{"compound": "NbWS₂Se₂", "space_group": "P6̄m2", "method": "PBE+D3(BJ)", "E_form [eV per atom]": -0.87}